Computed values

crystal  space group  theory  density of states within about 0.2 eV of the Fermi level [states/eV per atom]  mean Fermi velocity [10⁵ m/s]
L12 ScIr3  Pm-3m  SCAN+rVV10  1.001  4.212
tantalum nickel silicide (TaNiSi)  P6̄m2, No. 187  r2SCAN+rVV10  0.451  2.849